Calculated properties

r²SCAN+rVV10 gives Lu$_{2}$PoS$_{2}$ (Immm) a c-axis electron effective mass of 0.39 m₀, a m$_{e}$* along a of 0.76 m₀ and a m$_{e}$*[010] of 0.77 m₀.

r2SCAN predicts that Ba2CoN2 (C2/m) has an electron m* at 18° relative to [101] of 0.49 m₀, an electron m* at 12° relative to [10−1] of 1.1 m₀ and a m$_{e}$*[010] of 5.3 m₀.